Computed values

According to r2SCAN+rVV10//rev-vdW-DF2, the reaction Al(N(CH3)2)(Me-amd)* → Al(N(CH3)2)* + Me-amd* on Al-terminated θ-CuAl2(001) (Me-amd: N,N'-dimethylacetamidinate) (remark: the same calculation in rev-vdW-DF2 missed its lab check) has an energy barrier for the surface reaction from the adsorbed initial state of 0.89 eV.